Calculated properties

1. YCu$_2$ZnGa (space group No. 44): r²SCAN average Bader volume of Y 15.9 Å3, average Bader volume of Cu 16.6 Å3, average Bader volume of Zn 16.0 Å3, average Bader volume of Ga 18.9 Å3
2. Sr$_2$RhPt$_3$Sb$_4$ (space group No. 115): r²SCAN average Bader volume of Sr 19.1 Å3, average Bader volume of Rh 22.1 Å3, average Bader volume of Pt 26.0 Å3, average Bader volume of Sb 23.3 Å3
3. HAs$_2$PO$_6$ (space group No. 14): r2SCAN+rVV10 average Bader volume of H 1.8 Å3, average Bader volume of As 16.5 Å3, average Bader volume of P 2.8 Å3, average Bader volume of O 15.5 Å3
4. Nb$_4$CuSi (space group No. 124): r²SCAN average Bader volume of Nb 16.4 Å3, average Bader volume of Cu 14.8 Å3, average Bader volume of Si 16.4 Å3
5. BSeCl (space group No. 12): r2SCAN+rVV10 average Bader volume of B 6.3 Å3, average Bader volume of Se 33.9 Å3, average Bader volume of Cl 30.9 Å3
6. NbNi$_2$Pd (space group No. 59): r²SCAN average Bader volume of Nb 12.6 Å3, average Bader volume of Ni 12.1 Å3, average Bader volume of Pd 15.8 Å3
7. hexagonal SrCoO$_3$: r2SCAN+U average Bader volume of Sr 16.3 Å3, average Bader volume of Co 6.4 Å3, average Bader volume of O 12.2 Å3
8. Sr2Pd5Cu5 (space group Pmmm): r²SCAN average Bader volume of Sr 17.4 Å3, average Bader volume of Pd 19.0 Å3, average Bader volume of Cu 14.9 Å3
9. ScPd6As (space group P4/mmm): r²SCAN average Bader volume of Sc 9.8 Å3, average Bader volume of Pd 16.3 Å3, average Bader volume of As 15.4 Å3
10. Cs$_4$FeO$_4$ (space group No. 14): r2SCAN+U average Bader volume of Cs 33.9 Å3, average Bader volume of Fe 9.3 Å3, average Bader volume of O 17.8 Å3
11. Ba$_{12}$SrPd$_7$ (space group No. 148): r²SCAN average Bader volume of Ba 46.0 Å3, average Bader volume of Sr 22.0 Å3, average Bader volume of Pd 43.1 Å3
12. Tl$_4$Y$_3$PuSe$_8$ (space group No. 166): r2SCAN+rVV10 average Bader volume of Tl 30.6 Å3, average Bader volume of Y 15.4 Å3, average Bader volume of Pu 21.4 Å3, average Bader volume of Se 34.0 Å3
13. quartz-type GaAsO$_4$: r²SCAN average Bader volume of Ga 8.7 Å3, average Bader volume of As 7.5 Å3, average Bader volume of O 16.6 Å3
14. ZrTiMn (space group No. 74): r²SCAN average Bader volume of Zr 18.3 Å3, average Bader volume of Ti 15.3 Å3, average Bader volume of Mn 21.1 Å3
15. Ba$_2$LaTe$_3$ (space group No. 164): r2SCAN+rVV10 average Bader volume of Ba 29.3 Å3, average Bader volume of La 25.7 Å3, average Bader volume of Te 50.6 Å3
16. Co4Al5Si (space group C2/m): r²SCAN average Bader volume of Co 20.6 Å3, average Bader volume of Al 6.7 Å3, average Bader volume of Si 14.0 Å3
17. Sc$_2$ZrSb$_3$ (space group No. 139): r2SCAN+rVV10 average Bader volume of Sc 12.2 Å3, average Bader volume of Zr 16.2 Å3, average Bader volume of Sb 36.3 Å3
18. YAgO$_2$ (space group No. 62): r²SCAN average Bader volume of Ag 18.6 Å3, average Bader volume of Y 12.6 Å3, average Bader volume of O 13.8 Å3
19. Mg$_3$ZnAl$_3$Ge$_2$ (space group No. 189): r²SCAN average Bader volume of Mg 6.6 Å3, average Bader volume of Zn 28.0 Å3, average Bader volume of Al 13.5 Å3, average Bader volume of Ge 36.2 Å3
20. Sc$_2$PdSn (space group No. 11): r²SCAN average Bader volume of Sc 12.2 Å3, average Bader volume of Pd 27.7 Å3, average Bader volume of Sn 31.7 Å3
21. V$_2$Se$_9$ (space group No. 15): r2SCAN+rVV10 average Bader volume of V 9.5 Å3, average Bader volume of Se 27.8 Å3
22. VPd$_2$Pt$_9$ (space group No. 123): r²SCAN average Bader volume of V 8.9 Å3, average Bader volume of Pd 13.6 Å3, average Bader volume of Pt 16.0 Å3
23. Pd$_3$AuGa (space group No. 2): r²SCAN average Bader volume of Pd 15.8 Å3, average Bader volume of Au 18.2 Å3, average Bader volume of Ga 11.3 Å3
24. ErPt$_2$ (space group No. 227): r²SCAN average Bader volume of Er 15.1 Å3, average Bader volume of Pt 19.9 Å3